Calculated properties

UNa3I2Br6 (C2/m, no. 12) | r²SCAN+U | electron effective mass for density of states calculations: 7.7 m_0 | N_C (300 K): 5.3e+20 cm⁻³ | energy offset of the next same-spin conduction band: 0.00 eV | exchange splitting between the conduction band minima of the two spin channels: 0.72 eV | m_h*: 15 m_0 | effective hole mass for density of states calculations: 14 m_0
C12H15ClN2OS (P-1) | r²SCAN+rVV10 | electron effective mass for density of states calculations: 11 m_0 | N_C (300 K): 9.5e+20 cm⁻³ | CB1–CB2 separation: 0.00 eV | m_h*: 24 m_0 | effective hole mass for density of states calculations: 15 m_0 | valence band effective density of states N_v at 300 K: 1.4e+21 cm⁻³